1. Ba4Pd2CuAuP4 (Imm2, #44): r²SCAN density 6.478 g/cm³, mean distance to the nearest neighbour 2.741 Å, lattice constant a 4.247 Å, lattice constant b 18.76 Å, lattice constant c 7.376 Å, mean distance from Cu to its 3 nearest neighbours 2.383 Å
2. MgAl2Se2S2 (P2, #3): PET-MAD-S 1.6+D3(BJ) (machine-learned potential) bulk modulus 50 GPa